hybrid DFT (HSE06) gives the H–O complex (H_i–O_i) in baddeleyite-type hafnia (charge 0, spin 1/2, about C1 symmetry, nucleus: Hf with 7 O at 2.03 to 2.26 Å, 2.19 Å from the atom with the most spin) (remark: this charge is never the stable one) a local spin population from Voronoi analysis of -0.010 electrons, a p contribution to the site's PAW-sphere spin magnetisation of -0.001 electrons and a d-projected spin magnetization within the atom's PAW sphere of -0.010 electrons.
PBEsol on HSE06 geometries predicts that Ga on Si's site next to Sn on Si's site in diamond cubic Si in Fd-3m (charge 0, spin 1/2, about C3v symmetry, nucleus: Si with 4 Si at 2.35 to 2.36 Å, 5.94 Å from the atom with the most spin, mean of 3 alike) (remark: probably depends on the cell's size) has a local spin population from Voronoi analysis of 0.011 electrons.
hybrid DFT (HSE06) predicts that interstitial C in wurtzite AlN in P63mc (charge +1, spin 1/2, about Cs symmetry, nucleus: Al with 4 N at 1.86 to 1.90 Å, 4.46 Å from the atom with the most spin, mean of 2 alike) has a local spin population from Voronoi analysis of 0.002 electrons, a l = 0 projected spin population in the atom's PAW sphere of 0.001 electrons and a p contribution to the site's PAW-sphere spin magnetisation of 0.001 electrons.
hybrid DFT (HSE06) predicts that a vacancy of As next to a vacancy of Ga in zinc-blende GaAs in F-43m (charge +1, spin 1/2, about Cs symmetry, nucleus: Ga with 4 As at 2.41 to 2.51 Å, 4.6 Å from the atom with the most spin, mean of 2 alike) (remark: sensitive to the k-mesh) has a local spin population from Voronoi analysis of -0.001 electrons, a l = 0 projected spin population in the atom's PAW sphere of -0.001 electrons, a p contribution to the site's PAW-sphere spin magnetisation of -0.001 electrons and a d-projected spin magnetization within the atom's PAW sphere of 0.001 electrons.
PBEsol on HSE06 geometries gives a Si interstitial in zinc-blende Si0.5Ge0.5 (an ordered alloy, charge -1, spin 1/2, about C1 symmetry, nucleus: Si with 4 Ge at 2.40 to 2.41 Å, 2.96 Å from the atom with the most spin, mean of 2 alike) (remark: the state is in doubt; probably depends on the cell's size) a local spin population from Voronoi analysis of 0.026 electrons.
PBEsol on HSE06 geometries predicts that a vacancy of Si next to interstitial H in α-quartz SiO2 in P3221 (charge -2, spin 1/2, about C1 symmetry, nucleus: Si with 5 O at 1.63 to 1.87 Å, 1.64 Å from the atom with the most spin) has a local spin population from Voronoi analysis of -0.011 electrons.
r2SCAN on HSE06 geometries predicts that a N interstitial in beta-silicon nitride (charge +2, spin 1/2, about Cs symmetry, nucleus: Si with 4 N at 1.68 to 1.94 Å, 2.48 Å from the atom with the most spin) has a local spin population from Voronoi analysis of 0.032 electrons.
hybrid DFT (HSE06) predicts that the vacancy–vacancy complex (V_C–V_Si) in 3C-silicon carbide (3C polytype, charge 0, spin 1, about C3v symmetry, nucleus: Si with 4 C at 1.88 to 1.89 Å, 4.67 Å from the atom with the most spin, mean of 6 alike) has a local spin population from Voronoi analysis of 0.004 electrons, a p contribution to the site's PAW-sphere spin magnetisation of 0.002 electrons and a d-projected spin magnetization within the atom's PAW sphere of 0.001 electrons.
hybrid DFT (HSE06) predicts that F on O's site next to interstitial H in Si2N2O in Cmc21 (charge -1, spin 1/2, about Cs symmetry, nucleus: F with 2 Si at 1.90 to 1.94 Å, part of the defect, 1.9 Å from the atom with the most spin) (remark: this charge is never the stable one) has a local spin population from Voronoi analysis of 0.074 electrons, a l = 0 projected spin population in the atom's PAW sphere of 0.003 electrons and a p contribution to the site's PAW-sphere spin magnetisation of 0.053 electrons.
DD-PBE0 on HSE06 geometries predicts that a substitutional B impurity at the Si site in zircon-type hafnium silicate (charge 0, spin 1/2, about Cs symmetry, nucleus: Hf with 8 O at 2.11 to 2.33 Å, 3.94 Å from the atom with the most spin) has a local spin population from Voronoi analysis of 0.000 electrons.
DD-PBE0 on HSE06 geometries gives a vacancy of Al in theta-Al2O3 in C2/m (charge -1, spin 1, on the Al site with 4 O at a mean 1.77 Å, about C2h symmetry, nucleus: Al with 4 O at 1.73 to 1.80 Å, 3.2 Å from the atom with the most spin, mean of 2 alike) a local spin population from Voronoi analysis of -0.001 electrons.
PBEsol on HSE06 geometries predicts that a N interstitial in β-gallium(III) oxide (charge +1, spin 1, about Cs symmetry, nucleus: Ga with 4 O at 1.83 to 1.86 Å, 3.08 Å from the atom with the most spin) has a local spin population from Voronoi analysis of 0.002 electrons.
hybrid DFT (HSE06) predicts that the F–vacancy complex (F_O–V_O) in monoclinic zirconium dioxide in P21/c (charge 0, spin 1/2, on the O site with 4 Zr at a mean 2.21 Å and the O site with 3 Zr at a mean 2.09 Å, about C1 symmetry, nucleus: Zr with 5 O at 2.11 to 2.23 Å and 1 F at 2.23 Å, with the most spin) has a local spin population from Voronoi analysis of 0.412 electrons, a l = 0 projected spin population in the atom's PAW sphere of 0.028 electrons, a p contribution to the site's PAW-sphere spin magnetisation of 0.001 electrons, a d-projected spin magnetization within the atom's PAW sphere of 0.265 electrons and a f-orbital spin population in the atom's PAW sphere of 0.001 electrons.
DD-PBE0 on HSE06 geometries gives a substitutional Cu impurity at the Hf site in ordered Hf0.5Zr0.5O2 in Pc (polar orthorhombic phase, Hf and Zr in alternate (001) planes, charge +2, spin 3/2, about C1 symmetry, nucleus: Cu with 4 O at 1.80 to 1.87 Å, part of the defect, 2.78 Å from the atom with the most spin) (remark: a lower, rearranged state exists) a local spin population from Voronoi analysis of 0.002 electrons.